Simulation summary

1. Se5 Ta1 V1 [#107]: PBEsol density of states within about 0.2 eV of the Fermi level 0.605 states/eV per atom, spin polarisation near the Fermi level 29.67 %, largest spin moment on one atom 0.807 μB
2. Al1 In1 Mg1 O4 [#160]: PBE+D4 calculated band gap 2.7 eV
3. I1 P1 Zn2 [#166]: MACE-MPA-0 (machine-learned potential) volume 22 Å³/atom
4. Ir4NiSi10 [I4/m]: PBEsol energy of formation -0.5 eV/atom